Calculated properties

| Formula | Functional | Remark | Work of separation [J/m²] |
|---|---|---|---|
| PbO(100) with a Ta2N(11-2-1) overlayer | r²SCAN+rVV10 | this method failed a lab check: work of separation | 0.89 |